DFT results

Crystal  Symmetry  Case  Functional  Remark  Result
ordered Mg0.4Cd0.6Se0.8Te0.2  Cm  -  SevenNet-l3i5+D3(BJ) (machine-learned potential)  -  volume 28.9 Å3/atom
HgSbP  P3m1  Bi substituting for Sb, 1 in 9  LDA  doubtful: it includes the strain energy of another functional's geometry  ΔE_sub 0.13 eV
RuPbO3  P63mc  -  r2SCAN  -  heat of formation -1.11 eV atom⁻¹
Rb2VF2Br4  I4/mmm  (101) surface, 11.6 Å film  r2SCAN  -  CBM depth below vacuum 5.30 eV